rhombohedral CdHg<sub>2</sub>Te<sub>4</sub>Zn (R3m); hybrid DFT (HSE06); N(E) within ~0.2 eV of E<sub>F</sub>: 0.381 states/eV per atom
monoclinic Al<sub>5</sub>Ni<sub>3</sub>Pt<sub>2</sub> (P2/m), -1.2% uniaxial deformation along [001]; DFT (r2SCAN); N(E) within ~0.2 eV of E<sub>F</sub>: 0.338 states/eV per atom; strain energy per atom: 0.792 meV/atom; uniaxial tensile stress (negative in compression): -1.369 GPa